Calculated properties

Compound	Case	Method	Result
c-Si	complex of hydrogen at an interstitial site and a substitutional bismuth impurity, C3v-symmetric defect, net charge 0	HSE06 at r2SCAN's lattice	H–Si bond length at the defect (64-site supercell, single k-point) 1.541 Å
4H-SiC	complex of hydrogen at an interstitial site and sulfur on the carbon site, 4H, q = +1, Cs symmetry	r2SCAN meta-GGA	length of the shortest H–Si bond at the defect center 1.502 Å; net integrated spin magnetization 0 Bohr magnetons